According to HSE06, Al_Sn–Al_Sn in rutile tin(IV) oxide (P42/mnm, No. 136) (charge -1, spin 1/2, about Cs symmetry, nucleus: Sn with 6 O at 2.05 to 2.10 Å, 4.69 Å from the atom with the most spin, mean of 2 alike) (remark: the isotropic part lacks core polarization) has a smallest-magnitude ¹¹⁹Sn A-tensor principal component of 10.2 MHz, a ¹¹⁹Sn HFC tensor principal value (second largest in magnitude) of 13.7 MHz and a largest-magnitude principal value of the ¹¹⁹Sn hyperfine tensor of 13.7 MHz.